First-principles data

transition-state theory on r2SCAN+rVV10 predicts that the reaction Si3H8(g) → Si3H7* + H* (dissociative adsorption) at two bonded surface atoms (bare Si and bare Si) on otherwise H-covered Si(110) (1.25 nm² cell) (remark: this method missed its lab check on barriers) has a log10 of the rate of crossing the barrier in s⁻¹ (from the gas at 1 Torr, per free site, 400 °C) of 1.3, a log10 of the rate of crossing the barrier in s⁻¹ (from the gas at 1 Torr, per free site, 600 °C) of 1.1, a log10 of the rate of crossing the barrier in s⁻¹ (from the gas at 1 Torr, per free site, 800 °C) of 1.0, a log10 of the rate of crossing the barrier in s⁻¹ (from the gas at 1 Torr, per free site, 1000 °C) of 0.9, a log10 of the rate constant of crossing the barrier in s⁻¹ (from the adsorbed state, 400 °C) of 9.2 and a log10 of the rate constant of crossing the barrier in s⁻¹ (from the adsorbed state, 600 °C) of 9.8. transition-state theory on HSE06-D3(BJ)//r2SCAN+rVV10 gives the etch step (*O)Si(CH3)3 + H2O(g) → *OH + Si(CH3)3(OH)(g) (H2O breaking the last Si-O back bond) on trimethylsilylated α-cristobalite SiO2(101) with 2.4 OSiMe3 and 2.4 OH per nm² (1.63 nm² supercell) (remark: r2SCAN+rVV10 missed its lab check on barriers; a higher saddle may lie on the way) a log10 of the rate of crossing the barrier in s⁻¹ (from the gas at 1 Torr, per free site, 250 °C) of -9.9, a log10 of the rate of crossing the barrier in s⁻¹ (from the gas at 1 Torr, per free site, 600 °C) of -5.3, a log10 of the rate constant of crossing the barrier in s⁻¹ (from the adsorbed state, 25 °C) of -19.0, a log10 of the rate constant of crossing the barrier in s⁻¹ (from the adsorbed state, 250 °C) of -5.7 and a log10 of the rate constant of crossing the barrier in s⁻¹ (from the adsorbed state, 600 °C) of 1.3.